* amorphous indium gallium zinc oxide with an atomic ratio of In:Ga:Zn = 1:3:6, O atom (bonded to 4 Zn at 1.94 to 2.05 Å), no defects, quench #3: r²SCAN with semicore states (remark: such values missed their lab check; a learned potential made the glass) ¹⁷O quadrupolar coupling constant C_Q -2.79 MHz
* amorphous In-Ga-Zn oxide (In:Ga:Zn = 1:1:2), O atom (bonded to 1 Ga and 2 Zn; 3.97 Å from the defect) at interstitial H (charge +1; as a hydroxyl; nearest metals Ga at 2.4 Å, Zn at 2.6 Å, Zn at 2.8 Å, Ga at 2.8 Å and In at 3.0 Å): LAK on r²SCAN geometries (remark: such values missed their lab check; a learned potential made the glass) ¹⁷O quadrupolar coupling constant C_Q 3.93 MHz
* clean Cu(111), reaction SiMe3Cl → SiMe3* + Cl* (SiMe3Cl = chlorotrimethylsilane), 0.88 nm² of surface per supercell: rev-vdW-DF2//r²SCAN+rVV10 (remark: not checked against measurements) energy change of reaction from isolated reactants to adsorbed products -0.56 eV
* ScAl7N8 (Cm), B on Sc's site, an ordered alloy: HSE06 (remark: this charge state isn't settled) nearest-neighbour B–N distance, charge state +2 1.51 angstrom, distance of the B atom from the lattice site, charge +2 0.54 angstrom, nearest-neighbour B–N distance, charge state 0 1.66 angstrom, distance of the B atom from the lattice site, charge 0 0.07 angstrom
* N_O defect in amorphous In2O3, charge +1, as N bonded to an O, with O bonded to In at 2.20 Å, In at 2.32 Å, In at 2.46 Å, and N bonded to In at 2.09 Å, In at 2.15 Å, In at 2.18 Å: r²SCAN (remark: a learned potential made the glass) r(O–N) 1.457 angstrom, harmonic wavenumber of the highest localised defect vibration (host immobilised) 933 cm^-1, net Bader charge of that oxygen atom -0.87 e, net Bader charge of that nitrogen atom -0.88 e
* amorphous indium gallium zinc oxide with an atomic ratio of In:Ga:Zn = 2:1:2, Ga atom (bonded to 5 O; 3.55 Å from the defect) at interstitial H (charge -1; as H on metal; nearest metals In at 1.8 Å, In at 2.0 Å, In at 3.0 Å, Ga at 3.0 Å and Zn at 3.2 Å): HSE06 on r²SCAN geometries (remark: such values missed their lab check; a learned potential made the glass; usually not the lowest form at this charge) ⁷¹Ga C_Q 12.5 MHz
* silicon dangling bond with two Si neighbors and one O neighbor, near the interface between Si(001) and Al2O3, 0.6 Å into the Si from interface 2, the lower (001) face of Si against Al2O3, total charge 0, reaction: Si• + H2O → Si-OH + H: HSE06 + transition-state theory with a kT/h prefactor (remark: one path at one site in one model; the molecule starts bonded to another atom; a route with other bond changes is lower; the released atom ends up bonded, not free; an end point may not be fully relaxed; not checked against measurements) order of magnitude, log10(k/s⁻¹), of the forward rate with zero-point vibrational energy correction at 125 °C -5.4, order of magnitude, log10(k/s⁻¹), of the forward rate with zero-point vibrational energy correction at 400 °C 2.3
* p(2×2)-O/Ir(111) (0.25 ML, fcc hollow), surface Ir atom (bonded to O and 9 Ir, and to Zn of the adsorbate; 1.2 Å below the adsorbate-free surface's top heavy atom; one of 3 alike) beside reacted ZnMe2 (split into CH3Zn (on Ir) and CH3 (on Ir)), 0.98 nm⁻² coverage: PBEsol ΔSCF on r²SCAN+rVV10 geometries (remark: its lab check passed, but had no case like this; other products may be lower) Ir 4f7/2 binding energy (referenced to the Fermi level, calibrated to one measured line) 60.65 eV, Ir 4f7/2 binding energy shift relative to the substrate peak -0.15 eV
* MgO (Fm-3m), K on Mg's site, charge -1, no free-carrier scattering, 1e20 defects/cm³: r²SCAN + T-matrix and Boltzmann transport (remark: this method missed its lab check on dopants that give free carriers; the defect's scattering is probably a little low) lattice thermal conductivity κL at 200 K 64.2 W m⁻¹ K⁻¹, lattice thermal conductivity κL at 400 K 32.0 W m⁻¹ K⁻¹, lattice thermal conductivity κL at 600 K 21.1 W m⁻¹ K⁻¹
* AlAs (aluminum arsenide), complex formed by a hydrogen interstitial and a vacancy on the arsenic sublattice (H_i–V_As), q = -2, point group Cs: HSE06 at r²SCAN's lattice d_min(H–Al) at the defect (64-atom host supercell, 1 k-point) 1.629 angstrom
* InGaZnO4 in a low-density amorphous state at 5.24 g/cm³, In atom (neighbours O at 2.00, 2.06, 2.12 and 2.12 Å; nearest metal Ga at 3.11 Å; 4.31 Å from the defect) at an O vacancy (charge +1; the missing O was bonded to 2 In and 2 Zn; nearest metals In at 2.2 Å, Zn at 2.4 Å, In at 2.5 Å, Zn at 2.6 Å and Ga at 3.7 Å): r²SCAN (remark: a learned potential made the glass; this form is never the stable one in HSE06) s-channel spin population in the atom's projector augmented-wave sphere 0.003 electrons, l = 1 projected spin population in the atom's PAW augmentation sphere 0.002 electrons, net spin of d character in the atom's projector augmented-wave sphere 0.001 electrons
* an isolated pair of neutral Si and Rh atoms, lowest electronic state found, positive if the Rh end is positive: scalar-relativistic r²SCAN electric dipole moment μ(r = 1.8 Å) 0.38 D, electric dipole moment μ(r = 2 Å) 0.60 D
* bare, unpassivated (100) TiN, Cl atom (bonded to Mo, and to Ti of the surface; one of 2 alike) of intact adsorbed MoO2Cl2, 0.86 nm⁻² coverage: RPBE ΔSCF on r²SCAN+rVV10 geometries (remark: not checked against measurements) Cl 2p3/2 binding energy shift relative to Cl bonded to Mo in gas-phase MoO2Cl2 (work function of the adsorbate-free surface added) -4.87 eV
* the reaction Rh(acac)(CO)2* → Rh(CO)2* + acac* on Rh(111) precovered with 5.1 O per nm², 1.57 nm² cell, acac: acetylacetonate: RPBE//rev-vdW-DF2 (remark: the barrier may be too high, as the path starts above the reactants' lowest state; the reactant is unbound in this method, so this means little) forward activation barrier from the adsorbed reactant 1.29 eV
* a-SiO2 (4.1 OH/nm²), HfCl4 adsorbed on a full inhibitor layer of 2,2,6,6-tetramethyl-3,5-heptanedione (enol) (bound by Hthd + OH* → C11H19O2* + H2O; 1.4 per nm²), supercell area 1.45 nm², p_gas = 10 Pa: transition-state theory on HSE06-D3(BJ)//r²SCAN+rVV10 (remark: not checked against measurements; one patch of a glass that a learned potential made; the reference layer relaxed to a lower form; the slab has a lower form; with estimated vibrations) log10 θ_mol,eq (fractional, non-reactive) at 250 °C -3.8
* an extra Ru atom in amorphous Ru70Ta30, relaxed from the largest voids, mean over sites: PBEsol on r²SCAN geometries (remark: not checked against measurements; a learned potential made the glass; other atoms move most in some hops) E_sol at the TS of the minimum-barrier hop (vs. bulk Ru) 1.92 eV